HSE06 gives a Sn_C-Be_C pair in diamond (carbon) (charge -1, spin 1/2, about C3v symmetry, nucleus: C with 4 C at 1.52 to 1.57 Å and 1 Be at 2.06 Å, 2.06 Å from the atom with the most spin, mean of 3 alike) a carbon-13 contact hyperfine coupling of 22.2 MHz, a dipolar ¹³C hyperfine coupling constant T (A∥ = a_iso + 2T) of 2.16 MHz, a ∫(ρ↑ − ρ↓) dV over the atom's Voronoi cell of 0.023 electrons, a spin-up minus spin-down s occupation in the atom's PAW sphere of 0.003 electrons and a l = 1 component of the spin population in the atom's PAW sphere of 0.003 electrons.
DD-PBE0 on HSE06 geometries gives a P_C-Mg_Si pair in 4H-silicon carbide (4H polytype, charge +1, spin 1, on the quasi-cubic site of C and the quasi-cubic site of Si, about Cs symmetry, nucleus: C with 4 Si at 1.87 to 1.90 Å, 2.84 Å from the atom with the most spin, mean of 2 alike) a carbon-13 contact hyperfine coupling of 5.93 MHz, a dipolar ¹³C hyperfine coupling constant T (A∥ = a_iso + 2T) of 4.39 MHz and a ∫(ρ↑ − ρ↓) dV over the atom's Voronoi cell of 0.077 electrons.